Calculated properties

CaSO4 [P6222]; r2SCAN meta-GGA; D_calc 2.55 g/cc; energy relative to the most stable decomposition products 13 meV per atom; cohesion energy 5.11 eV per atom [experiment: density = 2.48 g/cm³ (β-CaSO4 III (soluble anhydrite)); CaSO4 (Cmcm): cohesive energy = 2887.8 kJ/mol (298.15 K, enthalpy of atomisation at 298 K)]
Ti2MoC2 [C2/m]; r2SCAN meta-GGA; D_calc 6.06 g/cc; energy relative to the most stable decomposition products 126 meV per atom; cohesion energy 6.70 eV per atom; density of states at the Fermi level 0.51 per eV per atom
Ti3CuO [Cmcm]; r2SCAN meta-GGA; D_calc 5.71 g/cc; energy relative to the most stable decomposition products 27 meV per atom; cohesion energy 5.39 eV per atom; density of states at the Fermi level 0.74 per eV per atom
AgGaTe2 [I-42d]; r2SCAN+rVV10; D_calc 5.96 g/cc; energy relative to the most stable decomposition products -25 meV per atom; cohesion energy 3.10 eV per atom [experiment: density = 6.05 g/cm³ (chalcopyrite, X-ray), cohesive energy = 2.81 eV per atom (mass spectrometry)]
CuAu-I ordered InGaAs2 [P-4m2]; r2SCAN+rVV10; D_calc 5.50 g/cc; energy relative to the most stable decomposition products 23 meV per atom; cohesion energy 3.33 eV per atom
La3Pb2Br2 [P-3m1], spin-unpolarized; r2SCAN+rVV10; D_calc 6.19 g/cc; cohesion energy 4.41 eV per atom; density of states at the Fermi level 0.279 per eV per atom
FeGe [P4/mmm]; r2SCAN meta-GGA; D_calc 8.50 g/cc; energy relative to the most stable decomposition products 321 meV per atom; cohesion energy 4.00 eV per atom; density of states at the Fermi level 0.36 per eV per atom
Zr5Si3H [P63/mcm]; r2SCAN meta-GGA; D_calc 5.85 g/cc; cohesion energy 5.80 eV per atom; density of states at the Fermi level 0.573 per eV per atom